First-principles data

When gaseous IrO2(OH)2 (name: dihydroxodioxoiridium) is calculated with G0W0@ωB97X-D3(BJ)//ωB97X-D3(BJ) (remark: not checked against measurements), the ionization energy of occupied level 19, counted from the highest, degenerate levels grouped is 31.3 eV and the ionization energy of occupied level 20, counted from the highest, degenerate levels grouped is 32.0 eV.
When interstitial P beneath the mixed Si/Ti-terminated (131) surface of C54 TiSi2 (a < b < c convention, 1.4 P nm⁻², most stable subsurface site at a depth of 2.15–4.3 Å) is calculated with BEEF-vdW on rescaled rev-vdW-DF2 geometries (remark: the same calculation in rev-vdW-DF2 missed its lab check on pure metals; metastable, as a structure with a displaced host atom lies over 1 eV lower), the formation energy of absorbed P from gas-phase PH3 with 3/2 H2(g) as by-product (negative means exothermic) is 2.59 eV and the energy relative to the P adatom is 4.29 eV.
We ran optB88-vdW//rev-vdW-DF2 on the reaction Ru(chd)(CO)3* + O* → Ru(cyclo[CH2CHCHCHCHCH])(CO)3* + OH* on Ru(10-15) (chd: 1,3-cyclohexadiene) (remark: the same calculation in rev-vdW-DF2 missed its lab check; the barrier may be far too high, as the path may not begin at the reactant's lowest pose) and found that its activation barrier from reactants adsorbed at infinite separation is 1.90 eV.
When the step NH3* + O* → NH2* + OH* on Rh(111) with a preadsorbed O coverage of 11.9 nm⁻² (in-plane cell area 1.01 nm²) is calculated with RPBE//rev-vdW-DF2 (remark: not checked against measurements), the ΔE of reaction with adsorbates at infinite separation is 0.93 eV.
We ran HSE06-D3(BJ)//r²SCAN+rVV10 on the reaction OH* + phenol → OPh* + H2O (surface group's replacement) on hexagonal wurtzite ZnO(0001) surface hydroxylated with 5.6 bridge-bonded OH per nm² (A = 1.08 nm² per surface cell) (remark: not checked against measurements; the polar slab has an unscreened field; the product isn't quite the equation's) and found that its E_rxn (separated products vs. separated reactants) is -0.62 eV, its product-complex energy relative to the separated reactants (products adsorbed, not yet desorbed) is -1.97 eV and its desorption energy E_des (gaseous product) is 1.35 eV.
We ran r²SCAN+rVV10 on BaTiO3 perovskite (2 Y_Ti + 1 O vacancy per 8 f.u.) (most stable configuration found, fully relaxed, P1 symmetry, pseudocubic a ≤ b ≤ c) (remark: this method missed its lab check) and found that its fractional soft-mode contribution to ε_ion along c is 0.11.
When gaseous Sc(allyl)3 (name: tris(allyl)scandium) is calculated with ωB97M-V//ωB97X-D3(BJ), the contribution of carbon 2p atomic orbitals to the molecular orbital holding the excess electron in the relaxed anion is 39 %, the contribution of scandium 3d atomic orbitals to the molecular orbital holding the excess electron in the relaxed anion is 38 %, the contribution of scandium 4s atomic orbitals to the molecular orbital holding the excess electron in the relaxed anion is 6 %, the fraction of the relaxed anion's excess-electron orbital outside the occupied free-atom shells is 13 % and the r.m.s. radius of the attached electron's orbital in the geometry-optimised anion is 2.1 Å.
When gaseous W(CO)4(thf)⁻ (doublet, anion of: tetracarbonyl(tetrahydrofuran)tungsten) is calculated with ωB97X-D3(BJ), the distance from the W centre to the nearest ligand C atom is 1.930 Å, the maximum W–C distance (central atom to ligand) is 2.028 Å, the W–O interatomic distance (central atom to ligand) is 2.338 Å, the smallest C–W–C valence angle is 87 °, the largest C–W–C bond angle is 164 ° and the smallest ∠(C–W–O) is 90 °.
We ran HSE06 hybrid DFT on a gadolinium-for-gallium substitution in ordered Ga0.125Al0.875N [Cm, monoclinic] (chemically ordered alloy) and found that its zero-phonon line energy E_ZPL for capture of an electron by the defect with charge +1 is 4.98 eV, its structural relaxation energy after a defect of charge +1 captures an electron is 0.75 eV, its mean phonon energy ħω for electron capture at q = +1 is 71 meV, its lower-bound estimate of the Huang–Rhys parameter S for electron trapping in charge state +1 is 10.5, its classical CC-diagram barrier to nonradiative electron trapping by a defect of charge +1 is 6.00 eV and its vertical emission energy for radiative electron capture by the +1 state is 4.24 eV.
When Mo on Al's site in wurtzite AlN [P63mc] (net spin 0 μB at charge +3 and 1 μB at charge +2) is calculated with r2SCAN meta-GGA (remark: such values missed their lab check), the emission FWHM at 0 K for electron capture in charge state +3 is 0.56 eV.
We ran ωB97M-V/C-PCM//B3LYP-D4 on the aqueous oxidation of the Si-Si bond of Si(SiH3)2F-SiH3 (a cluster model of silicon) by peracetic acid with HF (3 further explicit waters, etchant at 1 mol/L, its parts already together, multistep oxidation) (remark: this method missed its lab check; the change with temperature is unreliable) and found that its log10 of the per-bond transition state theory rate in s⁻¹ at 80 °C with 1 M preformed etchant complex is -3.5.
When a Zn atom (bonded to 4 O; 3.07 Å from the defect) at an O vacancy with one H 3.1 Å away (charge -1; as H on metal; the missing O was bonded to 2 Ga and 1 Zn; the metals nearest to the vacant site are In at 1.8 Å, Zn at 2.1 Å, Ga at 2.7 Å, In at 3.0 Å and Ga at 3.1 Å) in a-In–Ga–Zn–O with cation ratio In:Ga:Zn = 1:1:2 is calculated with LAK on r²SCAN geometries (remark: such values missed their lab check; a learned potential made the glass; it may ionize in a larger cell; metals trap two of the electrons, and in HSE06 such forms are almost never as stable as charge +1), the ⁶⁷Zn NMR quadrupolar coupling parameter C_Q is -18.5 MHz.
When an O atom (bonded to C, and to Hf of the surface) of intact adsorbed CO2 on amorphous HfO2 surface at a coverage of 6.7 F atoms per nm² (adsorbed at a surface density of 0.84 × 10¹⁴ per cm²) is calculated with r²SCAN ΔSCF on r²SCAN+rVV10 geometries (remark: not checked against measurements; one small patch, and a learned potential made the glass; the surface is metastable, as it has a lower form; a bond of the surface opens), the E_B(O 1s) − E_B(O 1s, O bonded to C in CO2 gas) is -0.09 eV, the initial-state component of the O 1s binding energy shift with respect to O bound to C in gaseous CO2 is 1.43 eV and the final-state effect on the O 1s core-electron binding energy shift from O bonded to C in gaseous CO2 is -1.52 eV.
When the aqueous cleavage of the Si-Si bond of Si(OH)3-SiH2PH2 (a cluster model of phosphorus-doped silicon) by OH⁻ (explicit solvation by 3 further H2O, 1 mol dm⁻³ etchant, by an associative mechanism) is calculated with LC-ωPBE-D3(BJ)/SMD//B3LYP-D4 (remark: this method missed its lab check; the change with temperature is unreliable), the decadic logarithm of the Eyring–Polanyi rate per bond in s⁻¹ at 80 °C with etchant at 1 mol dm⁻³ is 4.4.
We ran r2SCAN meta-GGA on an O atom (bonded to 2 In and 1 Zn; 2.78 Å from the defect) at an O vacancy holding two H (charge 0; as two H on metals; the missing O was bonded to 1 In and 2 Ga; nearest metals Ga at 2.0 Å, Ga at 2.2 Å, In at 2.7 Å, In at 3.4 Å and In at 3.6 Å) in amorphous In-Ga-Zn oxide (In:Ga:Zn = 3:1:1) (remark: not checked against measurements; a learned potential made the glass; with the core hole its sign may differ) and found that its initial-state O 1s core-level binding energy shift relative to the O average in the defect-free film is -0.20 eV and its change in the atom's initial-state O 1s binding energy on introducing the defect is 0.04 eV.
We ran r2SCAN meta-GGA on Lu2Ni2In [Cmmm, orthorhombic] (with lattice parameters ordered a < b) (remark: not checked against measurements) and found that its areal ballistic conductance for transport normal to the (111) plane is 0.674 ×10¹⁵ S/m² and its orientation-averaged ballistic conductance per unit area is 0.564 ×10¹⁵ S/m².
We ran HSE06 on r²SCAN geometries on an O atom (bonded to 4 In; to 3 In without the defect; 2.83 Å from the defect) at interstitial H (charge -1; as a hydroxyl; nearest metals Zn at 2.5 Å, In at 2.6 Å, In at 2.6 Å, In at 2.7 Å and In at 3.1 Å) in amorphous In-Zn oxide (In:Zn = 5:1) (remark: such values missed their lab check; a learned potential made the glass; it may ionize in a larger cell; metals trap two of the electrons, and in HSE06 such forms are almost never as stable as charge +1; includes a lasting rearrangement of the glass) and found that its NQCC C_Q for ¹⁷O is 2.26 MHz.
When Si-for-Mo substitution at the commensurate tetragonal MoSi2(110)/β-Si3N4(0001) interface (replacing the most compressed Mo, coverage one antisite atom per 0.53 nm², 3:1 matching of surface cells, rotation 29.9°, Si3N4 strain 3.1% and 2.8%) is calculated with r2SCAN meta-GGA (remark: not checked against measurements; an idealized interface, with no sites tried inside the Si3N4; the two sides sheared, so it depends on the coverage), the segregation energy relative to a substitutional site in bulk MoSi2 (negative = favorable segregation) is -4.42 eV.
When the reaction Zn-O + HF → Zn-F + H-O of one molecule with one Zn-O bond in a-ZnSnO3 (minimum over the sampled bonds of this type) is calculated with PBE0-D3(BJ) on r²SCAN+rVV10 geometries (remark: the same calculation in r2SCAN+rVV10 missed its lab check on reaction energies; a learned potential made the glass; the search is unsure in glasses with a metal; the attacked bond doesn't fully break; includes a lasting rearrangement of the glass), the overall reaction energy from the free gas molecule and guest-free glass to the product (negative if downhill) is -1.65 eV.
When the reaction Si-Si + H2 → Si-H + H-Si of one molecule with one Si-Si bond in amorphous Si44O66 (SiOₓ, x = 1.5) (at one 2.34 Å bond picked as typical, with the attacked Si bonded to 2 O and 2 Si, and the leaving Si to 4 Si at angles of 96°, 97° and 104° to the bond, with the molecule beside it, before it reacts) is calculated with r²SCAN+rVV10 (remark: the glass is a bond-switching model), the distance between the attacked and leaving Si atoms is 2.34 Å, the distance of the molecule's attacking hydrogen atom from the attacked silicon atom is 3.22 Å, the H···H distance (attacking atom of the molecule to transferred atom) is 0.75 Å and the Si(leaving)–H(transferred) distance is 2.80 Å.
When Mo on In's site next to interstitial O in bixbyite In2O3 [Ia-3] (charge 0, spin 1/2, on the In site with 6 O at a mean 2.19 Å, about C1 symmetry, nucleus: In with 6 O at 2.09 to 2.20 Å, 3.89 Å from the atom with the most spin) is calculated with PBEsol on HSE06 geometries, the ¹¹⁵In nuclear quadrupole coupling constant is 133 MHz and the site spin magnetisation (Voronoi-cell integration) is 0.006 electrons.
When the reaction O-H* + AlCl3 → O-AlCl2* + HCl (first ligand exchange) on chlorinated α-Al2O3(0001) bearing 5.1 nm⁻² terminal Cl and 5.1 nm⁻² bridging OH (in-plane supercell area of 1.37 nm²) is calculated with r²SCAN+rVV10, the vacuum-aligned highest occupied eigenvalue of the initial slab is -8.77 eV, the pre-reaction slab LUMO (vs. vacuum) is -2.81 eV, the E_HOMO − E_vac of the slab after the reaction step with any gaseous product removed is -8.03 eV and the position of the reacted slab's lowest empty electronic state relative to E_vac after release of any product gas is -2.57 eV.
We ran ωB97M-V//r²SCAN+rVV10 on MgCp2 adsorbed on bare hexagonal La2O3(0001) (non-dissociative adsorption, θ = 0.83 nm⁻²) (remark: not checked against measurements; partly dissociated, with a bond stretched by over 18%) and found that its E_slab+ads − E_slab − E_ads,free is -1.39 eV.
We ran r²SCAN molecular dynamics on one impact of a neutral 25 eV Xe atom on amorphous SiO2 grafted with 4.1 Si-CH3 per nm² (perpendicular incidence, aimed 0.1 Å off the highest Si atom, path 1.28 Å from H (1.7 Å above the top) and 1.40 Å from C (0.8 Å above the top), substrate at 0 K) (remark: not checked against measurements; the total energy wasn't well conserved; one trajectory, not a mean; a learned potential made the glass) and found that its kinetic energy retained by the reflected xenon is 1.54 eV and its percentage of initial kinetic energy retained by the reflected xenon is 6.1 %.
We ran ωB97M-V/C-PCM//B3LYP-D4 on the aqueous cleavage of the Si-Si bond of SiHF-Si on an edge of a ten-atom silicon cage capped with H, as on a (100) face (a cluster model of silicon), by water (helped by H3PO4) (explicit solvation by 3 further H2O, 1 mol dm⁻³ etchant, by an associative mechanism) (remark: this method missed its lab check) and found that its ΔG‡ at 25 °C (maximum rise in G from the reactants or any prior minimum) is 107.3 kJ/mol and its decadic logarithm of the Eyring–Polanyi rate per bond in s⁻¹ at 25 °C with etchant at 1 mol dm⁻³ is -6.0.
When a surface Pd atom (bonded to 9 Pd, and to W of the adsorbate; 0.1 Å below the adsorbate-free surface's top heavy atom) beside reacted W(CO)6 (split into C5O5W (on Pd) and CO (on Pd)) on bare Pd(111) (coverage 0.95 per nm²) is calculated with r²SCAN on r²SCAN+rVV10 geometries (remark: other products may be lower), the Bader charge on Pd in the ground state is -0.12 e and the Bader charge on core-ionised Pd, counting the hole's positive charge is 0.07 e.
We ran r2SCAN meta-GGA on Al substituting for Ni at the coincidence interface of Si-terminated NiSi2(111) with O-terminated α-quartz SiO2(0001) (substituting at the Ni site of greatest compression, areal density one solute per 0.88 nm², 7:4 cell matching, rotation angle 19.1°, SiO2 in-plane strains of 2.4% and 2.4%) (remark: not checked against measurements; an idealized interface, with no sites tried inside the SiO2; the partner has distorted) and found that its segregation energy relative to a substitutional site in bulk NiSi2 (negative = favorable segregation) is 0.20 eV.
We ran PBE0-D3(BJ)//ωB97X-D3(BJ) on the gas-phase protolysis InCp + HCl → InCl + CpH (remark: the same calculation in ωB97M-V missed its lab check on activation energies) and found that its enthalpy of the singlet transition state relative to the separated reactants at 298 K is 20.6 kJ/mol.
When the product complex of the gas-phase ligand exchange Ir(hfac)(CO)2 + Zn(C2H5)2 → Ir(C2H5)(CO)2 + Zn(C2H5)(hfac) (singlet; hfac: hexafluoroacetylacetonate) is calculated with ωB97X-D3(BJ), the distance between the Ir and O atoms whose bond is broken in the reaction is 2.07 Å, the Mayer bond order of the reaction's scissile Ir–O bond is 0.37, the distance between the Zn and C atoms whose bond is broken in the reaction is 3.16 Å, the Mayer bond order of the reaction's scissile Zn–C bond is 0.04, the r_Ir–C (bond formed during the reaction) is 2.11 Å and the MBO of the Ir–C bond that forms in the reaction is 0.87.
When tetragonal P42/nmc Hf0.5Zr0.5O2 with Sc and P substituting 6.25% and 6.25% of the cations, respectively (zero stress, one Hf14Zr14Sc2P2O64 special quasirandom structure (SQS)) is calculated with DFT-LDA (remark: not checked against measurements; the tetragonal cell is distorted, and is tetragonal only on average), the calculated band gap (counting any defect levels) is 4.16 eV.
We ran r²SCAN+rVV10 on a polar Pca2_1 Hf0.5Zr0.5O2(001) slab between the (110) faces of two gold electrodes shorted together (film of 8 cation layers, cation-ordered alloy, lattice-matched fcc Au, sharp interfaces and one domain, cubic fluorite as the P = 0 reference, at the interface into which the polarization points) (remark: not checked against measurements; the electrode is strained by up to 6.0%; an electrode reconstructed) and found that its surface density of contacts between the film's Zr and the electrode's Au is 11.4 per nm², its minimum distance between Zr in the film and Au in the electrode is 2.89 Å, its average Zr–Au contact length (Zr in the film, Au in the electrode) is 3.23 Å, its surface density of contacts between the film's Hf and the electrode's Au is 11.4 per nm², its minimum distance between Hf in the film and Au in the electrode is 2.92 Å and its average Hf–Au contact length (Hf in the film, Au in the electrode) is 3.24 Å.
When the aqueous cleavage of the Ge-Ge bond of GeH2(GeH3)-GeH3 (a cluster model of germanium) by HF2⁻ (no further explicit waters, etchant at 1 mol/L, direct path with no adduct) is calculated with r²SCAN-D4/SMD//B3LYP-D4 (remark: this method missed its lab check; the change with temperature is unreliable; with so few waters the barrier may be far off; ωB97M-V's barriers for Ge and SiGe are far above those from measured etch rates), the decadic logarithm of the Eyring–Polanyi rate per bond in s⁻¹ at 80 °C with etchant at 1 mol dm⁻³ is -7.1.